Computed values

formula  space group  functional  theoretical band gap [eV]
BaSrAuN  Cmcm  HSE06  0.08